First-principles data

r2SCAN gives ruthenium solute at the Σ11[1-10](332) symmetrical tilt grain boundary in face-centered cubic copper (substituting for Cu 0.7 Å from the boundary plane, one solute atom per 1.20 nm²) (remark: this method missed its lab check) a segregation energy from a substitutional site in bulk Cu (negative if bound) of 0.01 eV.